First-principles data

## La4Mg3Zn (space group P4/mmm)
r2SCAN results
electronic density of states at the Fermi level N(E_F): 1.00 per eV per atom

## K2Ca(SO4)2·H2O (space group P2_1/m, no. 11)
r2SCAN results
absolute value of the nuclear quadrupole coupling constant of calcium: 1.48 MHz
highest Ca NQR frequency: 0.297 MHz
electric field gradient (EFG) V_zz at hydrogen nuclei: 3.45 ×10²¹ V/m²
EFG asymmetry parameter η at the H site: 0.11
absolute value of the nuclear quadrupole coupling constant of hydrogen: 0.238 MHz
highest H NQR frequency: 0.185 MHz

## MoNiPdPt (space group P4mm, no. 99)
r2SCAN results
lightness in the CIE L*a*b* color space: 85
color coordinate a*: -1
CIELAB b*: -1
chroma in the CIE L*a*b* colour space: 1

## NbNiSb (space group Pnma, no. 62)
r2SCAN results
Sb 5p orbital occupancy per atom: 3.5
centroid of the occupied Sb 5p PDOS (E_F = 0): -4.80 eV

## Mg4Ag5Al (space group P4/mmm, no. 123)
r2SCAN results
computed E_g: 0.00 eV

## Cu2MnO4 (space group I4_1/amd, no. 141)
r²SCAN+U results
mean atoms-in-molecules (AIM) charge on Cu: 1.27 e
mean atoms-in-molecules (AIM) charge on Mn: 1.65 e
mean atoms-in-molecules (AIM) charge on O: -1.05 e

## LiGaW2O8 (space group P2/c, no. 13)
r2SCAN results
B_0: 111 GPa

## CaAg2Au4Ge (space group R-3m, no. 166)
r2SCAN results
Ag 4d orbital occupancy per atom: 9.9
centroid of the occupied Ag 4d PDOS (E_F = 0): -4.80 eV
Au 5d orbital occupancy per atom: 9.8
centroid of the occupied Au 5d PDOS (E_F = 0): -4.65 eV
Ge 4s orbital occupancy per atom: 1.8
centroid of the occupied Ge 4s PDOS (E_F = 0): -8.32 eV

## Ba2OSe (space group P4/nmm, no. 129)
r²SCAN+rVV10 results
d_NN(Ba–O): 2.42 Å
d_NN(Ba–Se): 3.44 Å

## LaAu2Al2 (space group I4/mmm, no. 139)
r2SCAN results
Al 3p orbital occupancy per atom: 2.3
centroid of the occupied Al 3p PDOS (E_F = 0): -3.27 eV

## SrCaSi (space group P4/nmm)
r2SCAN results
hydrostatic pressure coefficient of the energy gap: -40.2 meV/GPa
computed band gap volume deformation potential: 1.39 eV
computed logarithmic volume derivative of the minimum direct bandgap: 1.30 eV
bulk modulus: 34.5 GPa

## SrZnAsO (space group P-3m1, no. 164)
r2SCAN results
electric field gradient (EFG) V_zz at strontium nuclei: 4.29 ×10²¹ V/m²
EFG asymmetry parameter η at the Sr site: 0.00
absolute value of the nuclear quadrupole coupling constant of strontium: 31.7 MHz
highest Sr NQR frequency: 5.28 MHz
electric field gradient (EFG) V_zz at zinc nuclei: 3.06 ×10²¹ V/m²
EFG asymmetry parameter η at the Zn site: 0.00

## Ba2CoMoO6 (space group Fm-3m)
GW (G0W0@r²SCAN) results
computed smallest direct band-gap energy E_g,dir: 1.86 eV
computed band gap with SOC: 1.66 eV
Z factor at the valence band edge: 0.60
renormalisation factor Z at the conduction-band minimum: 0.66

## SrAl2GeO6 (space group C2/c, no. 15)
r2SCAN results
d_NN(Ge–O): 1.73 Å
d_NN(Al–O): 1.75 Å
d_NN(Sr–O): 2.49 Å

## silver chromium disulfide (space group R-3m, no. 166)
r²SCAN shifted to the HSE06 gap results
ordinary index n_o at 589 nm (E ⊥ c): 3.14
index of refraction along c at a wavelength of 589 nm: 3.18

## LaYCu (space group I4mm, no. 107)
r2SCAN results
hyperbolic bandwidth: 0.00 eV
avg. Im ε_inter for λ from 800 to 2500 nm: 45